First-principles data

formula  space group  measured  method  modulus of rigidity (G) [GPa]  tensile modulus [GPa]  Poisson's ratio ν  crystallographic density Dx [g cm⁻³]  bulk modulus (K) [GPa]  universal anisotropy factor AU
tetragonal YRh4ZnIn2  P4/mmm  -  r2SCAN  71.7  187  0.30  10.1  158  0.06
monoclinic Zr4CoPdP2  Pm  -  r2SCAN  78.0  200  0.28  7.04  151  0.38
tetragonal V3Mo2Au  P4/mmm  -  r2SCAN  82.0  216  0.32  10.1  196  0.18
monoclinic CuPdTeO6  C2/c  -  r2SCAN  52.2  138  0.32  6.51  103  3.1
MgHf3Zn4  Pmmm  -  r2SCAN  43.8  116  0.32  9.73  107  2.6
monoclinic Cr3FeP4  Pm  -  r2SCAN  100  232  0.16  5.34  112  0.50
monoclinic MgIn2F8  C2/m  -  r2SCAN  42.8  109  0.28  4.96  69.6  2.9
tetragonal CaCoNiAs2  I-4m2  -  r2SCAN  54.4  135  0.24  6.25  84.3  0.63
monoclinic ordered VTe0.5Se1.5  Pm  -  r2SCAN+rVV10  23.4  59.0  0.26  5.91  34.6  2.6
rhombohedral SrCa2LaIn4  R-3m  -  r2SCAN  20.6  52.7  0.28  5.25  39.3  3.0
cubic Nb6IrPt  Pm-3  -  r2SCAN  97.3  255  0.31  11.4  225  0.44
SO3  P21/c  density = 2.42 g/cm³ (asbestos-like form)  r2SCAN+rVV10  11.4  27.9  0.23  2.62  15.6  1.7
triclinic C12H12N10O10S2Zn  P-1  -  r2SCAN+rVV10  7.8  20.4  0.31  1.95  16.2  2.2
orthorhombic Cr2Rh5Ir  Amm2  -  r2SCAN  118  305  0.29  12.4  243  0.43
tetragonal ScRu2Al  P4/mmm  -  r2SCAN  79.1  207  0.31  7.72  182  0.04
tetragonal CaLaCo4As4  P4/mmm  -  r2SCAN  53.0  134  0.26  7.07  91.1  1.4